DFT results

the gas-phase protolysis Ni(CH2CHCH2)2 + PH3 → Ni(CH2CHCH2)(PH2) + CH3CHCH2 was studied in ωB97X-D3(BJ), where its bond length r(Ni–C) (reactant 1, reacting bond) equals 1.97 Å, its Ni–C Mayer bond order in the first reactant (reacting bond) equals 1.75, its atomic charge of Ni in the first reactant from Hirshfeld population analysis equals 0.10 e, its d(H–P) of the reacting bond in the second reactant equals 1.42 Å and its Mayer bond order of the reacting H-P bond in the second reactant equals 0.98.
Within ωB97X-D3(BJ), the gas-phase protolysis Ni(EtCp)2 + N2H4 → Ni(NH2NH)(EtCp) + EtCpH (EtCpH: 1-ethylcyclopentadiene) is found to have a bond length r(Ni–C) (reactant 1, reacting bond) of 2.18 Å, a Ni–C Mayer bond order in the first reactant (reacting bond) of 1.85, an atomic charge of Ni in the first reactant from Hirshfeld population analysis of 0.22 e, a d(H–N) of the reacting bond in the second reactant of 1.02 Å and a Mayer bond order of the reacting H-N bond in the second reactant of 0.99.